Computed values

| formula | symmetry | system | method | remark | result |
|---|---|---|---|---|---|
| C2H4 adsorbed on amorphous Si3N4 with 4.3 NH2 and 4.3 NH per nm² | - | coverage 0.86 per nm², intact | r2SCAN+rVV10 | one small patch, and a learned potential made the glass; the surface is metastable, as it has a lower form; at best metastable, as a reacted form is lower in r2SCAN+rVV10 | shortest nonbonded C···H distance between adsorbate C and surface H 2.56 Å; largest-magnitude change in C-C bond length on adsorption (signed) 0.003 Å; largest change in C-H bond length on adsorption 0.003 Å |
| Ge (germanium) | No. 227 | [100] tensile test under a steady hydrostatic tensile preload of 2 GPa, otherwise free to deform, stress and strain zeroed after preloading | r²SCAN | - | minimum acoustic wave modulus ρv_min² (25% strain in tension) 10.0 GPa |
| the gas-phase dissociation SiH3(CH2SiMe3) → SiH2(CH2SiMe3) + H | - | - | B2GP-PLYP-D3(BJ)//ωB97X-D3(BJ) | not checked against measurements | dissociation energy at 0 K 3.80 eV |
| a-InGaZnO (In:Ga:Zn = 3:2:1) | - | O atom (bonded to 3 In and 1 Ga; 3.02 Å from the defect) at an O vacancy holding two H (charge +2; as one H on metal and a hydroxyl; the missing O was bonded to 2 In, 1 Ga and 1 Zn; nearest metals Ga at 1.9 Å, Zn at 2.4 Å, In at 2.7 Å, In at 3.0 Å and In at 3.7 Å) | r²SCAN | not checked against measurements; a learned potential made the glass; without the cell's charged background, about 0.2 eV higher per unit of positive charge; with the core hole its sign may differ | initial-state contribution to the O 1s binding energy shift from the average over O atoms in the defect-free film -0.05 eV; initial-state O 1s core-level shift (CLS) from the same atom's binding energy in the pristine structure 0.26 eV |